Calculated properties

Compound  Space group  Case  Functional  Remark  Result
titanium mononitride  Fm-3m, No. 225  Bi replacing N (Bi_N), rich limits set by the pure elements or spontaneous vacancies, ignoring other compounds  PBEsol on r2SCAN geometries  not checked against measurements  Bi impurity formation energy in the Ti-rich limit, referenced to bulk Bi 10.03 eV; Bi impurity formation energy in the N-rich limit, referenced to bulk Bi 12.57 eV
Ni thermal ALD on Ni(111) with Ni(CO)4 as the precursor and O2 as the co-reactant  -  doses: 10 Pa for 2 s then 100 Pa for 10 s, with 5 s purges  a mean-field microkinetic model on rev-vdW-DF2 (worse than guessing on published processes)  this model missed its lab check; the growth of metal is probably false, as such processes give oxides; may miss an oxide, with no Hubbard U; the model has no sink for the precursor's carbon, so any that stays limits growth; saturation is unsure, as dense layers rebuild the surface; rests on which adsorbates are assumed to crowd each other; the film may be impure  minimum temperature of the ALD window, scanned from 50 to 400 °C 50 °C
organosilicate glass (SiCOH) with one methyl group to each Si (modelled as Si22C22O33H66)  -  reaction Si-O + H2S → Si-SH + H-O of one molecule with one Si-O bond, at one 1.65 Å bond picked for a low product, with the attacked Si bonded to 3 O and 1 C, and the leaving O to 2 Si at an angle of 128° to the bond, in the product  r2SCAN+rVV10  the glass is a bond-switching model  d(Si–O) between the attacked and leaving atoms 3.80 Å; distance from the molecule-derived S to the attacked Si site 2.15 Å; separation of the migrating hydrogen from the molecule-derived sulfur 2.42 Å; interatomic distance between the departing O and the migrating H 0.97 Å
atomic I on Si-terminated tetragonal WSi2(112) with 4.0 N(CH3)2 per nm² preadsorbed  -  1.24 nm² cell  rev-vdW-DF2  this method missed its lab check on clean surfaces  energy of adsorption (negative = exothermic) -2.54 eV; shift in adsorption energy vs. the clean surface (positive if weaker) 0.21 eV
(101)-oriented alpha-cristobalite SiO2 with 4.9 Q3 Si-OH surface sites per nm²  -  band of the Hf-O stretch of O bonded to C and Hf (mixed with the O-C stretch of CH3 bonded to O; 2 modes per cell) at the reacting site before the step O-Hf(OMe)3* + H2S → O-Hf(OMe)2(SH)* + MeOH (earlier: Hf(OMe)4 monomer binds at O-H and loses OMe as MeOH), 1.6 nm² cell  DFT (PBEsol)  not checked against measurements; less sure, as it couples to atoms that were held; rough, from few k-points  infrared intensity per cell, sum of the two in-plane polarizations 84 km/mol
a-Ga-Zn-O (cation ratio Ga:Zn = 5:1)  -  O atom (bonded to 3 Ga; 2.64 Å from the defect) (the higher in coupling of 2 such) at an O vacancy with one H 4.0 Å away (charge +1; as H on metal; the missing O was bonded to 3 Ga; the metals nearest to the vacant site are Ga at 1.7 Å, Ga at 2.1 Å, Ga at 2.4 Å, Ga at 3.0 Å and Ga at 3.4 Å)  DFT (r2SCAN)  such values missed their lab check; a learned potential made the glass; includes a lasting rearrangement of the glass  ¹⁷O quadrupolar coupling constant C_Q 5.11 MHz; electric field gradient asymmetry parameter 0.18
gas-phase reaction Rh(C2H4)(acac) + HBr → RhH(C2H4)(acac)Br  -  acac: acetylacetonate  ωB97X-D3(BJ)  -  Hirshfeld charge on Rh in the product 0.42 e
cobalt disilicide  -  [11-2]-oriented open step edge on the (111) face, fluorite structure, unreconstructed, one layer high  r2SCAN+rVV10 on rescaled PBEsol geometries  not checked against measurements; not resolved from the numerical error  step-step repulsion strength A (energy per length A/w² at step spacing w) 485 meV Å
amorphous Ga-Zn oxide (Ga:Zn = 1:1)  -  O atom (neighbours Ga at 1.81 Å (which has 4 O), Zn at 1.90 Å (4 O), Zn at 1.99 Å (4 O)), defect-free, quenched sample 6, 1 eV broadening, energy scale calibrated to ZnO's measured peak  r2SCAN with a full core hole  not checked against measurements; a learned potential made the glass  maximum cross-section σ_max of the 1st of 2 O K-edge absorption peaks 1.32 Mb; O K-edge XAS intensity at the top of peak 2 of 2 (as a cross section) 0.46 Mb
the aqueous reaction CH3COOH + Si(OH)(NHSiH3)3 → Si(OH)(NHSiH3)2(OC(O)(CH3)) + SiH3(NH2)  -  undissociated molecules at 1 mol/L in pure water, no explicit solvent  LC-ωPBE-D3(BJ)/SMD//B3LYP-D4  checked against only a few measurements  free-energy change ΔG from reactants to products at 25 °C -8.5 kJ/mol
non-crystalline In–Ga–Zn oxide with [In]:[Ga]:[Zn] = 1:3:6  -  12 O atoms (those within 4 Å of the defect) at an O vacancy holding one H (charge -1; as H on metal; the missing O was bonded to 1 Ga and 3 Zn; nearest metals Zn at 1.9 Å, Zn at 2.0 Å, Ga at 2.1 Å, Zn at 2.7 Å and Ga at 2.8 Å)  DFT (r2SCAN)  not checked against measurements; a learned potential made the glass; metals trap two of the electrons, and in HSE06 such forms are almost never as stable as charge +1; without the cell's charged background, about 0.2 eV higher per unit of positive charge  mean initial-state O 1s core-level shift (CLS) in binding energy vs. the same atoms without the defect -0.07 eV
fluorosilicate glass (SiOF) with 7% F (modelled as Si36F8O68)  -  reaction Si-O + H2S → Si-SH + H-O of one molecule with one Si-O bond, at one 1.63 Å bond picked for a low product, with the attacked Si bonded to 4 O, and the leaving O to 2 Si at an angle of 128° to the bond  transition-state theory on r2SCAN+rVV10  not checked against measurements; the glass is a bond-switching model; rough, as the saddle's unstable mode wasn't resolved; no tunnelling or back reaction  common logarithm of the preexponential factor A in s⁻¹ (T = 900 °C, zero-point contribution included) 11.6
V_O + 2H defect close to the Al2O3/GaN(0001) interface  -  4.8 Å into the amorphous Al2O3 from interface 1, the Ga face, (0001), of GaN against Al2O3  hybrid DFT (HSE06)  one site in one model; the passivant doesn't stay bonded at the defect  total spin magnetisation in charge state +4 0.00 μ_B
interstitial C near the interface of SiO2 on the polar faces of 4H-SiC (model 3)  -  5.4 Å into the 4H-SiC from interface 2, the C face, (000-1), of 4H-SiC against SiO2, bonded to 1 C + 2 Si at charge +2, bonded to 4 Si at charge -2  DFT (r2SCAN)  one site in one model; the same calculation in HSE06 missed its lab check  +2/+1 CTL referenced to the 4H-SiC VBM 0.45 eV; +1/0 CTL referenced to the 4H-SiC VBM 1.14 eV; 0/-1 CTL referenced to the 4H-SiC VBM 2.37 eV
F-terminated bixbyite In2O3(111) (3.4 F nm⁻²)  -  reaction In* + 3 F* + NMe3(g) → In vacancy + InF3(NMe3)(g) at a top In atom (originally bonded to 3 O and 3 F), 1.78 nm² cell  rev-vdW-DF2//r2SCAN+rVV10  not checked against measurements  overall reaction energy, normalised to the number of atoms removed 3.93 eV
hexagonal germania  -  migration of the Fe interstitial, path: the lowest for long-range travel along one line, charge +2  DFT (PBEsol)  a rival form or path lies close; the supercell may bias an open shell's anisotropy; not checked against measurements  dE_m/dε for in-plane biaxial strain, (001) plane (ε > 0 in tension) -37 meV/%; lower limit over orientations of the slope of hopping barrier versus tensile strain, uniaxial loading along [100] -30 meV/%; largest (most positive) strain coefficient of the migration energy among orientations, under uniaxial tension along [100] 19 meV/%
β-ZrF4(-111) surface  -  reaction Zr* + 4 F* + 4 HNMe2(g) → Zr vacancy + Zr(NMe2)4(g) + 4 HF(g) at a top Zr atom (originally bonded to 6 F), 1.80 nm² cell  rev-vdW-DF2//r2SCAN+rVV10  r2SCAN+rVV10 missed its lab check on which materials etch  overall reaction energy, normalised to the number of atoms removed 6.73 eV
reaction Ti(N(CH3)2)2Cl2* → Ti(N(CH3)2)Cl2* + N(CH3)2* on Si-terminated C54-TiSi2(111) precovered with 8.8 Cl per nm²  -  1.36 nm² cell  rev-vdW-DF2  this method missed its lab check on clean surfaces' barriers; the surface itself rearranges; counts from the reactant's rearranged layer; the top may be too high, as its layer is in a higher form than the reactant's; the search may have missed a lower arrangement of the layer; may include a further rebuilding of the surface; DFT didn't follow the whole path; it binds differently on the clean surface  transition-state energy relative to that on the clean surface, both referenced to the gas phase 4.59 eV
silicon  Fd-3m, No. 227  Tl_Si at the 60° perfect dislocation, Burgers vector 1/2⟨110⟩, line along ⟨110⟩, glide plane (111), core structure: glide set, with a 5/7 ring and its core atoms paired along the line, one defect per 15.4 Å of line  HSE06 on r2SCAN geometries  the same calculation in r2SCAN missed its lab check  defect–dislocation interaction energy, attraction counted as positive, Fermi energy 0.23 eV above the valence band edge 1.28 eV; defect–dislocation interaction energy, attraction counted as positive, Fermi energy 0.73 eV above the valence band edge 1.28 eV
H interstitial in amorphous Sn-Zn-O (Sn:Zn = 1:1)  -  -  HISS  a learned potential made the glass; not checked against measurements; some of its traps are shallow in r2SCAN, and may ionise in a larger cell  sample-to-sample standard deviation of the +1/-1 charge-state transition level, between the ground-state sites of each charge 0.25 eV
non-crystalline In–Ga–Zn oxide with [In]:[Ga]:[Zn] = 1:3:2  -  O atom (bonded to 1 Ga and 3 Zn; 2.56 Å from the defect) at interstitial H (charge -1; as a hydroxyl; nearest metals Zn at 2.4 Å, Zn at 2.4 Å, Zn at 2.4 Å, Ga at 2.6 Å and In at 2.7 Å)  DFT (r2SCAN)  such values missed their lab check; a learned potential made the glass; metals trap two of the electrons, and in HSE06 such forms are almost never as stable as charge +1; includes a lasting rearrangement of the glass  ¹⁷O quadrupolar coupling constant C_Q -3.29 MHz; electric field gradient asymmetry parameter 0.18
B1-phase ZnO with Ga occupying 12.5% of the cation sites and 6.25% of the cation sites vacant for charge compensation  -  stress-free, one quasi-random Zn39Ga6O48 cell  DFT (r2SCAN)  the same calculation in r2SCAN+rVV10 missed its lab check  energy relative to the wurtzite phase 120.4 meV per formula unit
2-atom Mg cluster on H-terminated Ru(0001), H in fcc sites at full monolayer coverage  -  lowest form found, unreacted with the surface  RPBE  the same calculation in r2SCAN+rVV10 missed its lab check  per-atom dissociation energy of the supported cluster into isolated adatoms 0.16 eV; detachment energy of one atom to an isolated adatom 0.32 eV; formation energy per atom with respect to bulk metal 0.28 eV; average binding energy per atom of the supported cluster, free-atom reference (positive = bound) 1.05 eV
amorphous In-Ga-Zn oxide (In:Ga:Zn = 2:1:3)  -  O atom (bonded to 2 Ga and 1 Zn; 2.39 Å from the defect) at interstitial H (charge +1; as a hydroxyl; nearest metals In at 2.7 Å, In at 2.8 Å, Zn at 2.8 Å, Zn at 2.8 Å and Ga at 3.1 Å)  DFT (r2SCAN)  such values missed their lab check; a learned potential made the glass; includes a lasting rearrangement of the glass  ¹⁷O quadrupolar coupling constant C_Q 5.73 MHz; electric field gradient asymmetry parameter 0.41
the reaction AlCl2* + CuCl* → AlCl3* + Cu* on Al/Cu-terminated θ-CuAl2(101)  -  -  optB88-vdW//rev-vdW-DF2  the same calculation in rev-vdW-DF2 missed its lab check; only an estimate, as no saddle converged  energy barrier measured from the isolated adsorbed reactants 0.43 eV
(100) surface of HfF4  -  ligand transfer F* + SiI4 → I* + SiFI3, which hands I to a top Hf atom (originally bonded to 6 F), 1.52 nm² cell  HSE06-D3(BJ)//r2SCAN+rVV10  not checked against measurements; the product has a lower form  ΔE (separated reactants → separated products) 0.24 eV; desorption energy of the product molecule 0.96 eV
aqueous [TiCl(OH)3(H2O)2]⁻  -  distorted octahedral, doublet  ωB97M-V/SMD//B3LYP-D4 with no outer waters  -  Wiberg bond order of the Ti–Cl bond 0.51; lowest Ti–OH Wiberg bond index 0.57; Ti–OH Wiberg bond order (highest value) 0.77; lowest Ti–O(H2O) WBI 0.12; Ti–H₂O Wiberg bond order (highest value) 0.23
Si dangling bond (backed by two O and one Si) with added S near the interface of SiO2 on Si(110)  -  1.4 Å into the amorphous SiO2 from interface 1  DFT (r2SCAN)  one site in one model; shallow levels aren't counted; a lower structure may be missing; the passivant also bonds to other atoms  q for all E_F within the Si band gap -1 e
reaction H2* → 2 H* on Ni-terminated δ-Ni2Si(100) (axes b < a < c) precovered with 5.7 Cl per nm²  -  1.05 nm² cell  rev-vdW-DF2  the barrier may be too high, as the path starts above the reactants' lowest state  d_TS(H–H) of the breaking bond 1.32 Å; ν‡ (magnitude of the imaginary frequency, fixed slab) 841 cm⁻¹; net Bader charge of the adsorbate at the transition state -0.12 e; ZPVE correction to the forward barrier height -0.10 eV
amorphous In-Ga-Zn oxide (In:Ga:Zn = 3:2:1)  -  metal with a share of the trapped electrons at interstitial H (charge -1; with two electrons trapped on metals)  HSE06 on r2SCAN geometries  such values missed their lab check; a learned potential made the glass; most sites may ionize in a larger cell; some sites aren't minima in HSE06; some sites include a lasting rearrangement of the glass; most sites are probably less stable than at charge +1  absolute ⁷¹Ga C_Q (mean of 5 sites where that metal is Ga) 19.4 MHz; smallest absolute ⁷¹Ga NQCC (C_Q) across 5 sites where that atom is Ga 9.5 MHz; ⁷¹Ga nuclear quadrupole coupling constant C_Q (largest absolute value, 5 sites with Ga in that position) 25.3 MHz; 1σ scatter in the magnitude of C_Q(⁷¹Ga) over 5 sites occupied by Ga 6.3 MHz
GaAl3P4  P-43m  W on Al's site, an ordered alloy  hybrid DFT (HSE06)  spin-orbit coupling matters here, and is left out; less sure for a partly filled d or f shell; a charge may not be stable  transition level ε(2+/1+) measured from the VBM 0.02 eV; transition level ε(2+/1+) measured down from the CBM 2.28 eV
O_i point defect near the interface of a-Al2O3 on a-In3GaZn2O8  -  1.5 Å into the amorphous Al2O3 from interface 2, bonded to 2 O at charge +2, bonded to 2 Al + 1 Ga at charge -2, Fermi level at the VBM of amorphous In3GaZn2O8, against O2 molecules  DFT (r2SCAN)  one site in one model; the defect moves or rebonds away from this site; its depth differs with its charge; not checked against measurements  E_f (q = -2) 1.78 eV